Simulation summary

The (100) surface of Zr-Ni-In compound ZrNi<sub>4</sub>In (F-43m, cubic) was studied in RPBE, where its RPBE adsorption energy of O equals -0.78 eV. Within band alignment in G0W0 (on r²SCAN's bands), the (001) surface of Ba<sub>2</sub>CsF<sub>15</sub>La<sub>4</sub>LiN (Cmmm, orthorhombic) is found to have an IP (G0W0, most stable surface) of 3.36 eV and a G0W0 electron affinity of -2.36 eV. Nb4AsSe (Pmma) was studied in r²SCAN+rVV10, where its formation enthalpy equals -0.55 eV atom⁻¹. Within HSE, M′-NdO<sub>4</sub>Ta (remark: 4f levels left out) is found to have a calculated smallest valence-to-conduction band separation at the same k-point of 5.96 eV. Within r²SCAN, the Zr-Al compound ZrAl (P6<sub>3</sub>/mmc, hexagonal) is found to have a ρ of 5.14 g cm⁻³, an energy relative to competing phases of 0 meV atom⁻¹, a cohesive energy of 5.18 eV atom⁻¹ and a DOS at the Fermi level of 0.42 per eV per atom. Experiment gives ZrAl (Cmcm) a density of 5.02 g/cm³ (X-ray density, Guinier X-ray diffraction). Within HSE, CmHf<sub>16</sub>V(CN<sub>2</sub>)<sub>9</sub>N<sub>18</sub> (P3, trigonal) is found to have a calculated band gap of 2.66 eV. CaCdO<sub>8</sub>Te<sub>2</sub> (P2/c, monoclinic) was studied in r²SCAN, where its shear modulus μ equals 44 GPa and its E equals 116 GPa. the lanthanum tungsten oxide La<sub>2</sub>WO<sub>6</sub> (P321, trigonal) was studied in r²SCAN+U, where its formation enthalpy equals -3.25 eV atom⁻¹. Measurements on La2WO6 (phase not stated) find a formation enthalpy of -3.233 eV/atom. Within r²SCAN+rVV10, Ga<sub>2</sub>Ge<sub>2</sub>KN<sub>2</sub>Th<sub>2</sub> (P-3m1, trigonal) is found to have a shear modulus μ of 16 GPa and an E of 44 GPa. GaGe<sub>4</sub>InN<sub>8</sub>Na<sub>2</sub> (P1, triclinic) was studied in r²SCAN+rVV10, where its cell volume per atom equals 12.3 Å³/atom. Within r²SCAN+rVV10, Al<sub>2</sub>CS (P-3m1, trigonal) is found to have a ρ of 2.64 g cm⁻³, an energy relative to competing phases of -27 meV atom⁻¹ and a cohesive energy of 5.30 eV atom⁻¹. ScHf2Ge3 (Pnma) was studied in r²SCAN, where its net magnetic moment μ equals 0.00 Bohr magnetons per atom. the strontium magnesium cadmium phosphide SrMgCdP<sub>2</sub> (P2<sub>1</sub>/m, monoclinic) was studied in GGA-PBEsol, where its formation enthalpy equals -0.81 eV atom⁻¹. the lanthanum scandium hafnium oxide La<sub>8</sub>Sc<sub>7</sub>HfO<sub>24</sub> (P-1, triclinic) was studied in r²SCAN, where its bulk modulus equals 167 GPa. Within r²SCAN, the cesium dysprosium magnesium selenide CsDyMgSe<sub>3</sub> (Cmcm, orthorhombic) is found to have a formation enthalpy of -1.84 eV atom⁻¹. Within G₀W₀@r²SCAN, rhombohedral BiAlO3 (R3c) is found to have a quasi-particle gap from single-shot GW of 4.41 eV. the rubidium scandium chloride RbSc<sub>8</sub>Cl<sub>8</sub> (R-3m, rhombohedral) was studied in GGA-PBEsol, where its ρ equals 2.72 g cm⁻³, its energy relative to competing phases equals 0 meV atom⁻¹ and its DOS at the Fermi level equals 1.10 per eV per atom. Cu<sub>6</sub>Ge<sub>5</sub>O<sub>18</sub>S (P1, triclinic) was studied in r²SCAN+U, where its highest magnetic moment on any atom equals 0.69 μ_B, its magnetization equals 0.00 T and its energy by which FM order is favored over the best competing order equals -6 meV per magnetic atom. Po<sub>3</sub>Zr (P2<sub>1</sub>/m, monoclinic) was studied in r²SCAN+D4, where its formation enthalpy equals -0.57 eV atom⁻¹. Within r²SCAN, the Ba-Ir-Ga compound BaIrGa<sub>3</sub> (Imma, orthorhombic) is found to have a shear modulus μ of 41 GPa and an E of 106 GPa. Cu2WO4 (Pbcn) was studied in r²SCAN, where its bulk modulus equals 70 GPa. Within r²SCAN, As<sub>3</sub>BiO<sub>9</sub> (P-3m1, trigonal) is found to have a net magnetic moment μ of 0.00 Bohr magnetons per atom. Sc4Ta2C5 (P2/m) was studied in r²SCAN, where its ρ equals 6.94 g cm⁻³, its energy relative to competing phases equals 8 meV atom⁻¹, its cohesive energy equals 7.13 eV atom⁻¹ and its DOS at the Fermi level equals 0.27 per eV per atom. Au3SbS3 (R3c) was studied in r²SCAN, where its net magnetic moment μ equals 0.00 Bohr magnetons per atom.